Simulation summary

Compound & Space group & System & Functional & Remark & Result & expt. \\
\hline
titanium(III) oxyfluoride & P4/mmm, tetragonal & - & DFT-r2SCAN & - & shear modulus 104 GPa; Young's modulus 266 GPa & - \\
(1 0 0)-oriented Ag$_{5}$Au$_{4}$Zn$_{2}$ surface & P2/m, monoclinic & - & DFT-r2SCAN & - & surface energy 0.82 J/m2 & - \\
arsenic pentaselenide & Fdd2, orthorhombic & - & DFT-r2SCAN & - & bulk modulus 8 GPa & - \\
Li$_{2}$SnS$_{3}$ & C2/c, monoclinic & - & r²SCAN+rVV10 & - & shear modulus 36 GPa; Young's modulus 86 GPa & - \\
Sr$_{2}$HfS$_{4}$ & Pbam, orthorhombic & - & DFT-r2SCAN & - & density 4.58 g/cm³; energy above competing phases 23 meV/atom; cohesive energy 5.29 eV/atom & - \\
cinnabar-type mercuric selenide & - & - & r²SCAN+rVV10 & - & density 8.89 g/cm³; energy above competing phases -157 meV/atom; cohesive energy 1.98 eV/atom & HgSe (F-43m): cohesive energy = 344 kJ/mol (heats of formation); HgSe (cubic, F-43m): density = 8.26 g/cm³ \\
beta-lithium sulphate & - & - & DFT-HSE06 & - & theoretical band gap 8.10 eV & - \\
ScIr$_{2}$B$_{2}$ & Fddd, orthorhombic & - & DFT-r2SCAN & - & volume 13.8 Å³/atom & - \\
BiCuO$_{2}$ & P2$_{1}$/m, monoclinic & - & HSE06 with spin-orbit coupling where it matters & - & mean electron mass 0.50 m_e & - \\
TiVP & Pnma & - & DFT-r2SCAN & - & bulk modulus 197 GPa & - \\
(1 2 3)-oriented scheelite-type PWO surface & - & - & r²SCAN+rVV10 & - & surface energy 0.50 J/m2 & - \\
ScZrSn & P4/nmm, tetragonal & - & r²SCAN, from the Fermi surface & - & mean plasma frequency 2.72 eV & - \\
CaHgSi$_{2}$P$_{4}$ & I$\bar{4}$, tetragonal & - & DFT-HSE06 & - & theoretical least direct gap 1.16 eV; theoretical band gap with spin-orbit coupling 1.16 eV & - \\
T2-MgAl$_{2}$C$_{2}$ & - & - & DFT-HSE06 & - & theoretical least direct gap 3.84 eV & - \\
defect chalcopyrite manganese thiogallate & - & - & DFT-r2SCAN & - & bulk modulus 45 GPa & - \\
Ag$_{2}$BeSnSe$_{4}$ & I$\bar{4}$, tetragonal & - & DFT-HSE06 & - & theoretical band gap 1.46 eV & - \\
BaSn2 & P-3m1 & (01-11) surface & DFT-r2SCAN & - & work function 3.67 eV & - \\
CrNi$_{9}$Al$_{2}$ & P4/mmm, tetragonal & - & DFT-r2SCAN & - & energy of formation -0.28 eV/atom & - \\
rhombohedral lead metaniobate & R3m, rhombohedral & - & r²SCANh & - & theoretical least direct gap 3.95 eV; theoretical band gap with spin-orbit coupling 3.88 eV; density 6.59 g/cm³; energy above competing phases 7 meV/atom & density = 6.48 g/cm³ (changbaiite) \\
Y$_{3}$Au$_{4}$Ga$_{7}$ & C2/m, monoclinic & - & DFT-r2SCAN & - & highest vibration at Γ, without the longitudinal shift 219 cm⁻¹; lowest optical vibration 48 cm⁻¹; frequency of Y in step with its own copies 128.4 cm⁻¹ & - \\
Mg$_{2}$CdTe$_{3}$ & Imm2, orthorhombic & carriers: holes, per-atom: 0.1 & DFT-r2SCAN & - & superconducting temperature with 0.1 holes per atom in r2SCAN 0.3 K; superconducting temperature by anisotropic theory with 0.1 holes per atom in r2SCAN 0.3 K; electron-phonon coupling λ with 0.1 holes per atom in r2SCAN 0.46; logarithmic mean energy of the phonons that couple with 0.1 holes per atom in r2SCAN 4.8 meV & - \\
NaCuHfSe3 & Pnma & (100) surface & DFT-r2SCAN & - & surface energy 0.26 J/m2 & - \\
LaSnSbO6 & P312 & - & DFT-r2SCAN & - & volume 14.3 Å³/atom & - \\
Ni$_{3}$Cu$_{5}$ & Cmmm, orthorhombic & - & OFR2 & - & volume 10.8 Å³/atom & - \\
ordered CuGa$_{0.5}$Al$_{0.5}$Te$_{2}$ & I$\bar{4}$, tetragonal & temperature: 900, bands: hse06, carriers: electrons, doping: 19 & AMSET without the carriers' screening of phonons (r²SCAN's bands fitted to HSE06's, with spin-orbit coupling) & - & share of polar phonons in the pure crystal's scattering of electrons at 900 K 78 %; rate at which polar phonons scatter electrons in the pure crystal at 900 K 59.7 per ps; conductivity with 10¹⁹ electrons per cm³ at 900 K by AMSET 68 S/cm; Seebeck coefficient with 10¹⁹ electrons per cm³ at 900 K by AMSET -370 μV/K & - \\
L21 Fe$_{2}$TiAl & - & - & DFT-r2SCAN & - & ratio of the second-greatest to the greatest of the three principal plasma energies 1; share of sunlight that a flat surface absorbs 46 %; transmittance of daylight through a film 10 nm thick 15 %; plasmonic quality −ε1/ε2 at 532 nm 0.00; reflectance at 532 nm 56 %; contrast of the reflectance between polarisations at 532 nm 0 points & - \\
C1b MnPtSn & - & - & DFT-r2SCAN & - & theoretical band gap 0.00 eV & - \\
LaAu2Bi & P63/mmc & - & r²SCAN+rVV10 & - & energy of formation -0.79 eV/atom & - \\
KIrSe$_{2}$ & P$\bar{3}$m1, trigonal & - & DFT-r2SCAN & - & bulk modulus 65 GPa & - \\
MgCo2O4 & Fd-3m & (210) surface, no spin & r²SCAN+U & may be polar & surface energy 2.54 J/m2 & - \\
(1 0 2)-oriented HfCoGa$_{5}$ surface & P4/mmm, tetragonal & spin polarization neglected & DFT-r2SCAN & - & work function 4.35 eV & - \\
NaSn$_{4}$Te$_{5}$ & Immm, orthorhombic & - & Ziman's formula (on r²SCAN's electron-phonon coupling, with PBEsol's spin-orbit correction) & - & rise of the phonon-limited resistivity with temperature at 300 K in r2SCAN, with any correction for spin-orbit coupling 0.339 % per K & - \\